At the TASK level, 4H-SnS$_{2}$ (at 8 GPa) shows a median of the energy distribution of optical transitions of 6.607 eV.

According to rev-vdW-DF2, PtHfS$_{3}$Te (P3m1) (uniaxial strain ε = +4.5% along [0001]) has a median of the energy distribution of optical transitions of 2.626 eV, an E(ε) − E(0) of 3.258 meV atom⁻¹ and a uniaxial stress (+ tensile, − compressive) of 1.032 GPa.

At the HSE06+BSE level, TeS$_{2}$ (P4$_{1}$2$_{1}$2) shows a median of the energy distribution of optical transitions of 3.175 eV.

According to DFT-LDA, tetragonal BiOBr has a median of the energy distribution of optical transitions of 5.232 eV and a hole conductivity effective mass (directional harmonic mean) of 1.034 m_0.

At the SCAN level, GeSe$_{2}$ (P4$_{1}$2$_{1}$2) (+3% shear deformation between [100] and [001]) shows a median of the energy distribution of optical transitions of 4.673 eV.

At the r2SCAN meta-GGA level, Li$_{2}$Ge$_{2}$Te$_{3}$ (C2/m) shows a median of the energy distribution of optical transitions of 2.195 eV.

According to rev-vdW-DF2, SnSe (I4/mmm) (at the lattice parameters of PbSe) has a median of the energy distribution of optical transitions of 2.093 eV.

According to r2SCAN meta-GGA, SnInO$_{3}$ (P$\bar{3}$1m) (biaxially strained by -0.8% in the (0001) plane) has a median of the energy distribution of optical transitions of 6.704 eV, an E(ε) − E(0) of 1.393 meV atom⁻¹ and a mean biaxial stress (tension positive) of -1.507 GPa.